First-principles data

With GGA-PBE, we obtain for B4Ge3O8S4 (P1, No. 1) a density of 1.64 g/cm³ and a cohesive energy of 5.46 eV/atom. With r2SCAN+rVV10, we obtain for Ba2Se4Zr (I4/mmm, No. 139) a density of 5.18 g/cm³ and a cohesive energy of 5.08 eV/atom. With r2SCAN meta-GGA, we obtain for FeIK2O6 (R-3m, No. 166) a density of 4.45 g/cm³, an energy above competing phases of 33 meV/atom and a cohesive energy of 3.69 eV/atom. With r2SCAN+U, we obtain for Mo3O8 (Cmmm, No. 65) a density of 4.67 g/cm³, an energy above competing phases of 45 meV/atom and a states at Fermi level of 0.09 per eV per atom. With r2SCAN+rVV10, we obtain for Br6Cs2ScTl (Fm-3m, No. 225) a density of 4.37 g/cm³, an energy above competing phases of 33 meV/atom and a cohesive energy of 3.52 eV/atom. Calculations on Cr4F12K3 (Pm, No. 6) with r2SCAN+U yield a density of 3.35 g/cm³ and an energy above competing phases of 28 meV/atom. With r2SCAN+U, we obtain for BCrO7V (P1, No. 1) a density of 2.57 g/cm³ and an energy above competing phases of 38 meV/atom. Calculations on GeHg2Se4 (I-42m, No. 121) with GGA-PBE yield a density of 5.78 g/cm³, an energy above competing phases of 77 meV/atom and a cohesive energy of 2.25 eV/atom. As measured, GeHg2Se4 (tetragonal, low-temperature modification, I-4) has a density of 7.179 g/cm³ (calculated from X-ray cell). Calculations on KOsO2Cl2 (C2221) with r2SCAN meta-GGA yield a density of 5.38 g/cm³, an energy above competing phases of 171 meV/atom, a cohesive energy of 4.11 eV/atom and a states at Fermi level of 0.07 per eV per atom. With r2SCAN meta-GGA, we obtain for cubic perovskite AgF3Zn a density of 6.04 g/cm³, an energy above competing phases of 33 meV/atom and a cohesive energy of 3.39 eV/atom. With r2SCAN+rVV10, we obtain for Rb3CuSnO5 (P21/m) a density of 4.57 g/cm³, an energy above competing phases of 22 meV/atom and a cohesive energy of 3.97 eV/atom. With r2SCAN meta-GGA, we obtain for AsCuKNa (Amm2, No. 38) a density of 3.34 g/cm³, an energy above competing phases of 37 meV/atom and a cohesive energy of 2.60 eV/atom. Calculations on PbS12Se (Cm, No. 8) with GGA-PBE yield a density of 2.36 g/cm³, an energy above competing phases of 100 meV/atom and a cohesive energy of 3.00 eV/atom. With GGA-PBE, we obtain for AsMnNb (Pnma, No. 62) a density of 8.38 g/cm³, an energy above competing phases of 14 meV/atom, a cohesive energy of 5.07 eV/atom and a states at Fermi level of 0.70 per eV per atom. Calculations on PbSbO2I (P4/mmm) with r2SCAN meta-GGA yield a density of 7.51 g/cm³, an energy above competing phases of 82 meV/atom and a cohesive energy of 3.60 eV/atom. With r2SCAN+rVV10, we obtain for CaGa2O4 (P21/m, No. 11) a density of 4.96 g/cm³, an energy above competing phases of 28 meV/atom and a cohesive energy of 5.31 eV/atom. With r2SCAN+rVV10, we obtain for BrCs5I4 (P4/m, No. 83) a density of 4.61 g/cm³, an energy above competing phases of 6 meV/atom and a cohesive energy of 2.97 eV/atom. Calculations on Li3Cu2Ag4Ga3 (I4/mmm) with r2SCAN meta-GGA yield a density of 7.50 g/cm³, an energy above competing phases of 9 meV/atom, a cohesive energy of 2.90 eV/atom and a states at Fermi level of 0.27 per eV per atom. Calculations on Br6Li2Zr (P-31c, No. 163) with r2SCAN meta-GGA yield a density of 3.98 g/cm³, an energy above competing phases of 28 meV/atom and a cohesive energy of 3.53 eV/atom. With r2SCAN meta-GGA, we obtain for CuHf3MgOs2 (I4mm, No. 107) a density of 13.30 g/cm³, an energy above competing phases of 87 meV/atom, a cohesive energy of 6.26 eV/atom and a states at Fermi level of 0.53 per eV per atom. With r2SCAN meta-GGA, we obtain for AsLi5Se4 (P21/m, No. 11) a density of 3.47 g/cm³, an energy above competing phases of 56 meV/atom and a cohesive energy of 3.14 eV/atom. With r2SCAN meta-GGA, we obtain for O4PtU (P21/c, No. 14) a density of 9.89 g/cm³, an energy above competing phases of 62 meV/atom and a cohesive energy of 6.01 eV/atom. With r2SCAN meta-GGA, we obtain for AgMnO6Se2 (P-1, No. 2) a density of 5.21 g/cm³, an energy above competing phases of 108 meV/atom and a cohesive energy of 3.79 eV/atom. Calculations on O2STb2 (P-3m1, No. 164) with r2SCAN+rVV10 yield a density of 7.68 g/cm³ and an energy above competing phases of -122 meV/atom. When it is measured, the density is 7.56 g/cm³ (X-ray).